Computed values

Crystal  Space group  Case  Method  Remark  Smallest-magnitude principal value of the ²⁹Si hyperfine tensor [MHz]  ²⁹Si principal hyperfine coupling constant (intermediate in magnitude) [MHz]  ²⁹Si principal hyperfine coupling constant of largest magnitude [MHz]
diamond cubic Si  Fd-3m  B on Si's site next to interstitial Mn, charge +1, spin 5/2, about C3v symmetry, nucleus: Si with 4 Si at 2.35 to 2.36 Å, 4.84 Å from the atom with the most spin, mean of 3 alike  HSE  the isotropic part lacks core polarization  -2.50  -2.54  -4.60